crystal	case	method	displacement of Zn along the outward surface normal after 12.76 fs [Å]	displacement of Zn along the outward surface normal after 23.02 fs [Å]	displacement of Zn along the outward surface normal after 36.45 fs [Å]	displacement of Zn along the outward surface normal after 49.23 fs [Å]	displacement of Zn along the outward surface normal after 67.81 fs [Å]	displacement of Zn along the outward surface normal after 91.54 fs [Å]
bare zinc-blende ZnS(110)	recoil ejection of Zn from the surface, kick along the outward normal to the Zn atom, which has 3 Zn-S bonds to the surface and lies 0.56 Å below the highest atom, 1.22 nm² cell at 0 K, one trajectory after a recoil of 7.413 eV	r2SCAN molecular dynamics	0.59	1.04	1.57	2.01	2.53	3.03